{"formula": "Ag3Au3Sn2", "sg": "R3m", "case": "on the lattice of Ag3Cu3Sn2", "xc": "DFT (PBEsol)", "mean distance to the nearest neighbour [Å]": 2.748, "mean distance from the Au site to its first shell of neighbours [Å]": 2.908}
{"formula": "GeSi2O6", "sg": "C222", "xc": "DFT (PBEsol)", "remark": "doubtful", "hole mass (harmonic mean over directions) [m_e]": 3.105}
{"formula": "tetragonal ZrSiO", "sg": "P4/nmm", "xc": "DFT (PBE)", "formation energy [eV/atom]": -1.80}
{"formula": "tetragonal ThSbTe", "sg": "P4/nmm", "xc": "DFT (PBEsol)", "lowest optical phonon at the zone centre (negative if imaginary) [cm⁻¹]": 52.51}
{"formula": "orthorhombic W₂MoO₉", "sg": "Cmmm", "xc": "HSE06@PBE", "calculated band gap [eV]": 1.86}
{"formula": "trigonal Mg₆S₃SeTe₂", "sg": "P3m1", "xc": "DFT-LDA", "formation energy [eV/atom]": -1.21}
{"formula": "orthorhombic Ta₃NbO₁₀", "sg": "Amm2", "case": "+1% uniaxial strain along [100]", "xc": "DFT (PBE)", "electron effective mass [m_e]": 0.84}
{"formula": "hexagonal CoAg", "sg": "P6̄m2", "xc": "DFT (PBEsol)", "lattice constant a [Å]": 2.664, "lattice constant c [Å]": 4.475, "density [g/cm³]": 10.07, "mean distance to the nearest neighbour [Å]": 2.664, "shortest distance from Co to its first shell of neighbours [Å]": 2.664, "longest distance from Co to its first shell of neighbours [Å]": 2.715}
{"formula": "trigonal AlBN₂", "sg": "P3m1", "xc": "HSE06@PBE", "calculated band gap [eV]": 5.52}
{"formula": "rhombohedral CuCNTe", "sg": "R3m", "xc": "r2SCAN meta-GGA", "hole mass (harmonic mean over directions) [m_e]": 0.334}
{"formula": "tetragonal Sr₂AuCrO₄", "sg": "P4/mmm", "xc": "DFT (PBE)", "remark": "not the ground state; doubtful", "density of states within about 0.2 eV of the Fermi level [states/eV per atom]": 0.151, "spin polarisation near the Fermi level [%]": 57.99}
{"formula": "monoclinic LiO₈", "sg": "C2/m", "xc": "PBE+D3(BJ)", "longest distance from O to its first shell of neighbours [Å]": 1.258}
{"formula": "tetragonal NbP", "sg": "I4₁md", "xc": "DFT (PBE)", "volume [Å³/atom]": 16.0}
{"formula": "orthorhombic Pd₃Ag₃Sn₂", "sg": "Pmm2", "case": "-1.6% biaxial strain in the (100) plane", "xc": "r2SCAN meta-GGA", "density of states within about 0.2 eV of the Fermi level [states/eV per atom]": 0.369, "energy relative to the unstrained cell [meV/atom]": 4.576, "mean in-plane stress, positive in tension [GPa]": -2.898}
{"formula": "CaMnO3", "sg": "Pm-3m", "xc": "CHGNet 0.3.0 (machine-learned potential)", "remark": "not the ground state", "energy relative to the P63/mmc structure [meV/atom]": -10.73}
{"formula": "orthorhombic InGaPAs", "sg": "Pmm2", "case": "-0.5% biaxial strain in the (100) plane", "xc": "GW (G0W0@PBE)", "calculated smallest direct gap [eV]": 0.577}
{"formula": "tetragonal SmPdGa₃", "sg": "I4̄m2", "xc": "DFT (PBE)", "formation energy [eV/atom]": -0.62}
{"formula": "tetragonal V₁₃Cu₃", "sg": "P4/mmm", "xc": "SCAN", "remark": "doubtful: it includes the strain energy of another functional's geometry", "formation energy [eV/atom]": 0.06}
{"formula": "monoclinic Mo₄Se₇Te", "sg": "Cm", "case": "-1% uniaxial strain along [001]", "xc": "r²SCAN+D3(BJ)", "lattice constant a [Å]": 27.04, "lattice constant b [Å]": 3.338, "lattice constant c [Å]": 5.706, "density [g/cm³]": 7.020, "mean distance to the nearest neighbour [Å]": 2.535, "shortest distance from Te to its first shell of neighbours [Å]": 2.694}
{"formula": "monoclinic Ta₂O₅", "sg": "Cm", "xc": "r2SCAN meta-GGA", "hole mass (harmonic mean over directions) [m_e]": 2.279}
{"formula": "PdPBr", "sg": "P212121", "case": "-0.5% biaxial strain in the (100) plane", "xc": "DFT (PBE)", "lattice constant a [Å]": 5.791, "lattice constant b [Å]": 6.695, "lattice constant c [Å]": 6.715, "density [g/cm³]": 5.544, "mean distance to the nearest neighbour [Å]": 2.330, "shortest distance from Pd to its first shell of neighbours [Å]": 2.320}
{"formula": "monoclinic Si₁₁C", "sg": "Cm", "case": "+3% shear strain between [010] and [001]", "xc": "MEAM (force field)", "energy relative to the unstrained cell [meV/atom]": 2.829, "shear stress [GPa]": 1.655}
{"formula": "trigonal LaBiAl₂O₆", "sg": "P3̄m1", "xc": "DFT (PBEsol)", "hole mass (harmonic mean over directions) [m_e]": 1.960}
{"formula": "BeSO4", "sg": "I-4", "case": "-3% uniaxial strain along [110], other dimensions held", "xc": "DFT (PBEsol)", "remark": "without LO-TO splitting", "highest zone-center phonon [cm-1]": 1099}